ThCd2 [P6/mmm], (11-20) surface, 7.5 Å film / HISS / computed band gap: 0.00 eV
TiCoNiZn [F-43m], neutral Zn-on-Ti antisite, 32-atom cell, from the pure elements / PET-OMat-S (machine-learned potential) / formation energy: 0.88 eV
ordered In$_{0.5}$Al$_{0.5}$Se$_{0.5}$S$_{0.5}$ [Pnma] / DFT-LDA (remark: doubtful: it includes the strain energy of another functional's geometry) / formation energy: -0.78 eV/atom
Ba$_2$SrV$_2$O$_8$ [R$\bar{3}$m], neutral missing oxygen atom (2-fold site), pure-element reservoirs, 26-atom supercell / rSCAN (remark: doubtful: it includes the strain energy of another functional's geometry) / formation energy: 5.36 eV